hexagonal TiB2 by PET-OMat-S (machine-learned potential) => enthalpy of formation -1.04 eV atom⁻¹; vs expt.: formation enthalpy = -324.1 kJ/mol, or -1.12 eV/atom (hexagonal)